DFT results

## Cr4RhPd in F-43m
r2SCAN meta-GGA results
interband ε2 (0.5 eV): 109
interband ε2 (0.75 eV): 56
interband ε2 (1 eV): 39
interband ε2 (1.25 eV): 33
interband ε2 (1.5 eV): 32
interband ε2 (2 eV): 29

## intermetallic Ca2Pd2Au15 in R-3m
r2SCAN meta-GGA results
interband ε2 (3 eV): 9.5
interband ε2 (5 eV): 4.4

## silver tantalum bromide Ag2TaBr8 in P2/m
r2SCAN+rVV10 results
interband ε2 (0.5 eV): 4.2
interband ε2 (0.75 eV): 2.2
interband ε2 (1 eV): 2.2
interband ε2 (1.25 eV): 1.2
interband ε2 (1.5 eV): 1.2
interband ε2 (2 eV): 4.4

## yttrium zinc silicide Y3Zn2Si4 in C2/m
r2SCAN meta-GGA results
interband ε2 (3 eV): 12
interband ε2 (5 eV): 10

## intermetallic Ti5Ru6Sn in Immm
r2SCAN meta-GGA results
interband ε2 (0.5 eV): 7.7
interband ε2 (0.75 eV): 12
interband ε2 (1 eV): 16
interband ε2 (1.25 eV): 23
interband ε2 (1.5 eV): 36
interband ε2 (2 eV): 33

## intermetallic Y2MgPd9 in P4/mmm
r2SCAN meta-GGA results
interband ε2 (0.5 eV): 41
interband ε2 (0.75 eV): 27
interband ε2 (1 eV): 19
interband ε2 (1.25 eV): 11
interband ε2 (1.5 eV): 13
interband ε2 (2 eV): 15

## intermetallic HfAu4Ga in Cmmm
r2SCAN meta-GGA results
interband ε2 (3 eV): 18
interband ε2 (5 eV): 9.6

## Sc2GeS in R-3m
r2SCAN meta-GGA results
interband ε2 (3 eV): 9.4
interband ε2 (5 eV): 7.0

## intermetallic La3IrIn in P2_1/m
r2SCAN meta-GGA results
interband ε2 (0.5 eV): 49
interband ε2 (0.75 eV): 41
interband ε2 (1 eV): 36
interband ε2 (1.25 eV): 27
interband ε2 (1.5 eV): 23
interband ε2 (2 eV): 20

## intermetallic Sr5Ga5Bi in P-6m2
r2SCAN meta-GGA results
interband ε2 (3 eV): 13
interband ε2 (5 eV): 5.9

## bismuth antimonide BiSb3 in Pmm2
r2SCAN+rVV10 results
interband ε2 (3 eV): 11
interband ε2 (5 eV): 4.0

## intermetallic Tb5Tl3 in I4/mcm
r2SCAN meta-GGA results
interband ε2 (0.5 eV): 59
interband ε2 (0.75 eV): 40
interband ε2 (1 eV): 37
interband ε2 (1.25 eV): 31
interband ε2 (1.5 eV): 21
interband ε2 (2 eV): 11

## PdPtCu in I4mm
r2SCAN meta-GGA results
interband ε2 (3 eV): 9.6
interband ε2 (5 eV): 5.2

## hafnium rhodium germanide HfRhGe2 in Pbam
r2SCAN meta-GGA results
interband ε2 (3 eV): 16
interband ε2 (5 eV): 13

## intermetallic YCu2Al4 in Pnma
r2SCAN meta-GGA results
interband ε2 (0.5 eV): 59
interband ε2 (0.75 eV): 51
interband ε2 (1 eV): 32
interband ε2 (1.25 eV): 27
interband ε2 (1.5 eV): 25
interband ε2 (2 eV): 28

## intermetallic Cu2AuZn2 in C2/m
r2SCAN meta-GGA results
interband ε2 (3 eV): 10
interband ε2 (5 eV): 5.1

## intermetallic Ag3Au2In2 in C2/m
r2SCAN meta-GGA results
interband ε2 (3 eV): 5.2
interband ε2 (5 eV): 3.5

## BaPdPtAs2 in I4/mmm
r2SCAN meta-GGA results
interband ε2 (0.5 eV): 30
interband ε2 (0.75 eV): 25
interband ε2 (1 eV): 21
interband ε2 (1.25 eV): 21
interband ε2 (1.5 eV): 17
interband ε2 (2 eV): 13

## intermetallic Pt3Ga7 in Im-3m
r2SCAN meta-GGA results
interband ε2 (0.5 eV): 35
interband ε2 (0.75 eV): 31
interband ε2 (1 eV): 27
interband ε2 (1.25 eV): 30
interband ε2 (1.5 eV): 24
interband ε2 (2 eV): 22

## nickel gallium germanide Ni7Ga2Ge2 in P-6m2
r2SCAN meta-GGA results
interband ε2 (3 eV): 9.3
interband ε2 (5 eV): 10

## intermetallic ScMg5 in Cmmm
r2SCAN meta-GGA results
interband ε2 (0.5 eV): 106
interband ε2 (0.75 eV): 70
interband ε2 (1 eV): 41
interband ε2 (1.25 eV): 35
interband ε2 (1.5 eV): 28
interband ε2 (2 eV): 20

## intermetallic AgGaAl in P3m1
r2SCAN meta-GGA results
interband ε2 (0.5 eV): 109
interband ε2 (0.75 eV): 79
interband ε2 (1 eV): 76
interband ε2 (1.25 eV): 62
interband ε2 (1.5 eV): 36
interband ε2 (2 eV): 25

## CaEuPBr in R3m
r2SCAN+rVV10 results
interband ε2 (0.5 eV): 6.7
interband ε2 (0.75 eV): 4.6
interband ε2 (1 eV): 3.4
interband ε2 (1.25 eV): 2.1
interband ε2 (1.5 eV): 1.1
interband ε2 (2 eV): 1.5

## intermetallic YIr2Ga2 in P4/nmm
r2SCAN meta-GGA results
interband ε2 (0.5 eV): 49
interband ε2 (0.75 eV): 36
interband ε2 (1 eV): 29
interband ε2 (1.25 eV): 17
interband ε2 (1.5 eV): 23
interband ε2 (2 eV): 23

## intermetallic Mg4Pd2In in P6_3/mmc
r2SCAN meta-GGA results
interband ε2 (0.5 eV): 79
interband ε2 (0.75 eV): 43
interband ε2 (1 eV): 40
interband ε2 (1.25 eV): 33
interband ε2 (1.5 eV): 26
interband ε2 (2 eV): 15

## Mo3Fe in Cmmm
r2SCAN meta-GGA results
interband ε2 (3 eV): 26
interband ε2 (5 eV): 15

## intermetallic Y2PdPt in P4/mmm
r2SCAN meta-GGA results
interband ε2 (3 eV): 5.0
interband ε2 (5 eV): 15

## intermetallic La3Rh8Pt in R-3m
r2SCAN meta-GGA results
interband ε2 (0.5 eV): 73
interband ε2 (0.75 eV): 49
interband ε2 (1 eV): 47
interband ε2 (1.25 eV): 46
interband ε2 (1.5 eV): 46
interband ε2 (2 eV): 27

## lanthanum iridium copper germanide La3Ir2Cu2Ge4 in Immm
r2SCAN meta-GGA results
interband ε2 (0.5 eV): 37
interband ε2 (0.75 eV): 22
interband ε2 (1 eV): 23
interband ε2 (1.25 eV): 15
interband ε2 (1.5 eV): 16
interband ε2 (2 eV): 16

## terbium gold silicide TbAu2Si2 in I4/mmm
r2SCAN meta-GGA results
interband ε2 (0.5 eV): 5.5
interband ε2 (0.75 eV): 25
interband ε2 (1 eV): 28
interband ε2 (1.25 eV): 26
interband ε2 (1.5 eV): 22
interband ε2 (2 eV): 16

## lithium cerium germanide Li2Ce2Ge3 in Cmcm
r2SCAN meta-GGA results
interband ε2 (3 eV): 15
interband ε2 (5 eV): 9.2

## intermetallic Hf2CrPd in P4/mmm
r2SCAN meta-GGA results
interband ε2 (0.5 eV): 51
interband ε2 (0.75 eV): 36
interband ε2 (1 eV): 30
interband ε2 (1.25 eV): 26
interband ε2 (1.5 eV): 24
interband ε2 (2 eV): 20